First-principles data

manganese adatom on a free-standing trigonal-prismatic (2H) WS2 monolayer
functional: dielectric-dependent range-separated hybrid r²SCAN
favoured charge state q for EF in the middle of the gap: 1 e
highest thermodynamically stable charge state: 1 e
smallest stable q (signed): 0.00 e